First-principles data

formula, symmetry, system, experiment, method, remark, result
orthorhombic CuNi2AuIn2, Cmmm, -, -, PET-OMat-S (machine-learned potential), -, min. optical phonon freq. at Γ (imag. as negative) 31.09 cm⁻¹
orthorhombic MoPtGa, Cmmm, uniaxial [100] strain of +1%, -, DFT (LDA), -, density of states within about 0.2 eV of the Fermi energy 0.610 states/eV per atom
hexagonal Mo4AuGeC2, P-6m2, -, -, DFT (r2SCAN), -, lattice constant a 3.130 angstrom; c-axis length 12.85 angstrom; ρ 10.32 g/cm^3; mean nearest-neighbour distance 2.275 angstrom; shortest center-to-vertex distance in the Au coordination polyhedron 2.904 angstrom; longest Au bond length in the first coordination shell 3.130 angstrom
monoclinic Cu2V2Se3S3, Pm, uniaxial [001] strain of -1.5%, -, rev-vdW-DF2, -, average volume per atom 18 Å³ per atom
tetragonal Cs2InH5, P4/mmm, uniaxial [110] strain of -1%, -, BLYP, -, electron effective mass 0.42 m_0
orthorhombic Hf2Co2Zn, Immm, -, -, DFT (r2SCAN), -, 589 nm reflectivity 56.96 %; index of refraction n for 193 nm light 1.530
orthorhombic Cl, Cmce, -, -, r2SCAN+D3(BJ), doubtful, hole eff. mass (directional harmonic avg.) 3.905 m_0
orthorhombic Ta11Cr, Cmmm, -, -, AM05, -, calculated energy gap 0.0 eV
tetragonal U2Rh2Sn, P4/mbm, "(001) biaxial strain, ε = +1.5%", -, DFT-PBEsol, "doubtful: the average over energy may be far from the value at the Fermi level itself, and can even change the other way", density of states within about 0.2 eV of the Fermi energy 2.207 states/eV per atom
rhombohedral MgH12TeO9, R3, -, -, DFT-PBEsol, -, ΔE_f -1.3 eV/atom
Sb4S3, R-3m, -, -, r2SCAN+rVV10, -, ρ 5.230 g/cm^3; mean nearest-neighbour distance 2.768 angstrom; lattice constant a 4.022 angstrom; mean first-shell distance at the Sb site 2.812 angstrom
monoclinic Ca2Sn4BiSb3, Pm, under an applied pressure of 2 GPa, -, BLYP, doubtful, density of states within about 0.2 eV of the Fermi energy 0.376 states/eV per atom
tetragonal ordered In0.6Ga0.4Sb, P4/mmm, -, -, DFT (r2SCAN), -, ΔE_f 0.2 eV/atom
Zr2FeCoNi2GaAl, Pmm2, -, -, DFT (r2SCAN), -, net magnetic moment μ 0.4 μB per atom
cubic PdSe2, -, -, "PdSe2 (distorted pyrite-type orthorhombic, Pbca): density = 6.77 g/cm³", r2SCAN+D3(BJ), -, ρ 7.373 g/cm^3; mean nearest-neighbour distance 2.457 angstrom; lattice constant a 6.198 angstrom; shortest interatomic distance involving Pd 2.600 angstrom
orthorhombic CS2, Pbcn, under an applied pressure of 2 GPa, -, OFR2, doubtful: it includes the strain energy of another functional's geometry, H − H(P42/mnm) -10.85 meV per atom
V6AlSn, Pm-3, -, -, DFT (r2SCAN), -, bulk modulus 169 GPa
tetragonal MnAg9Au2, P4/mmm, -, -, PET-OMat-S (machine-learned potential), without LO-TO splitting, top zone-centre optical mode 165 cm⁻¹
tetragonal BeHgSi2As4, I-4, -, -, DFT-PBEsol, -, ΔE_f -0.1 eV/atom
monoclinic C22H12S2, P2_1, under an applied pressure of 2 GPa, -, DFT (LDA), -, calculated minimum direct band gap 1.362 eV
orthorhombic AtBr2Cl, Cmc2_1, -, -, TASK, -, electron effective mass 0.77 m_0
rutile HfO2, P42/mnm, -, HfO2 (phase not stated): Poisson's ratio = 0.25 (bulk value), MACE-MPA-0 (machine-learned potential), -, elastic stiffness constant C44 108.3 GPa; Voigt-Reuss-Hill Poisson ratio ν_VRH 0.289
rhombohedral SnSb2Te4, R-3m, "+1.5% uniaxial deformation along [1-100], cell otherwise fixed", -, r2SCAN+rVV10, -, strain energy per atom 1.688 meV per atom; axial stress under uniaxial loading (tensile positive) 1.112 GPa
cubic Li4HF3, Pm-3m, -, -, TPSS, -, calculated energy gap 7.4 eV